{"compound": "cubic NaF(100)/orthorhombic BiVO4(010)", "method": "r2SCAN+rVV10", "work of separation (WoS) [J m⁻²]": 0.344, "shortest nearest-neighbour distance across the interface [Å]": 2.35, "dipole-induced potential shift at the interface [eV]": -1.47}
{"compound": "P42/mnm RuO2(100) on P4/mmm NbRu(101)", "method": "r2SCAN+rVV10", "work of separation (WoS) [J m⁻²]": 4.76, "shortest nearest-neighbour distance across the interface [Å]": 2.07, "work function difference (film minus the substrate) [eV]": 1.32}
{"compound": "I41md NbP(101) on Fd-3m Ge(111), fit 3", "method": "r2SCAN+rVV10", "remark": "this method failed a lab check: work of separation", "work of separation (WoS) [J m⁻²]": 1.94}
{"compound": "rhombohedral Pd20Te7(11-20)/fcc Cu(100)", "method": "r2SCAN+rVV10", "work of separation (WoS) [J m⁻²]": 2.82, "shortest nearest-neighbour distance across the interface [Å]": 2.51, "work function difference (film minus the substrate) [eV]": 0.294}
{"compound": "cubic TiN(100)/hexagonal Hf2S(0001)", "method": "r2SCAN+rVV10", "work of separation (WoS) [J m⁻²]": 3.12, "shortest nearest-neighbour distance across the interface [Å]": 2.22, "work function difference (film minus the substrate) [eV]": -1.69}
{"compound": "cubic SrCl2(111)/hexagonal Al5C3N(0001)", "method": "r2SCAN+rVV10", "work of separation (WoS) [J m⁻²]": 0.274, "shortest nearest-neighbour distance across the interface [Å]": 2.71, "dipole-induced potential shift at the interface [eV]": -0.221}
{"compound": "zinc-blende ZnTe(110)/cubic BeS(110)", "method": "r2SCAN+rVV10", "work of separation (WoS) [J m⁻²]": 0.180, "shortest nearest-neighbour distance across the interface [Å]": 3.56, "dipole-induced potential shift at the interface [eV]": -0.142}
{"compound": "perovskite KTaO3(100)/cubic C(100)", "method": "r2SCAN+rVV10", "work of separation (WoS) [J m⁻²]": 1.27, "shortest nearest-neighbour distance across the interface [Å]": 1.31, "dipole-induced potential shift at the interface [eV]": -3.48}
{"compound": "Fm-3m LiCl(100) on P4/ncc Sr3SiO5(100)", "method": "r2SCAN+rVV10", "work of separation (WoS) [J m⁻²]": 0.912, "shortest nearest-neighbour distance across the interface [Å]": 1.82, "dipole-induced potential shift at the interface [eV]": 1.31}
{"compound": "P63/mmc Mg(10-11) on Im-3m Cr(110), fit 2", "method": "r2SCAN+rVV10", "work of separation (WoS) [J m⁻²]": 2.67, "shortest nearest-neighbour distance across the interface [Å]": 2.64, "work function difference (film minus the substrate) [eV]": -0.909}
{"compound": "Fm-3m Al(100) on I41/amd TiO2(101)", "method": "r2SCAN+rVV10", "remark": "this method failed a lab check: work of separation", "work of separation (WoS) [J m⁻²]": 1.01}
{"compound": "cubic V3Si(100)/rock-salt MgO(100)", "method": "r2SCAN+rVV10", "remark": "this method failed a lab check: work of separation", "work of separation (WoS) [J m⁻²]": 1.35}
{"compound": "orthorhombic CaSO4(001)/tetragonal YPO4(100), lattice match 2", "method": "r2SCAN+rVV10", "work of separation (WoS) [J m⁻²]": 0.764, "shortest nearest-neighbour distance across the interface [Å]": 2.35, "dipole-induced potential shift at the interface [eV]": 0.119}
{"compound": "orthorhombic TlI(001)/B1 NaI(110)", "method": "r2SCAN+rVV10", "work of separation (WoS) [J m⁻²]": 0.462, "shortest nearest-neighbour distance across the interface [Å]": 3.06, "dipole-induced potential shift at the interface [eV]": 0.255}
{"compound": "P4/nmm BaHI(001) on Pn-3m SiC2N4(100)", "method": "r2SCAN+rVV10", "work of separation (WoS) [J m⁻²]": 0.158, "shortest nearest-neighbour distance across the interface [Å]": 2.84, "dipole-induced potential shift at the interface [eV]": 1.03}
{"compound": "orthorhombic CaMnO3(001)/cubic CaF2(110)", "method": "r2SCAN+rVV10", "work of separation (WoS) [J m⁻²]": 0.947, "shortest nearest-neighbour distance across the interface [Å]": 2.34, "dipole-induced potential shift at the interface [eV]": 1.18}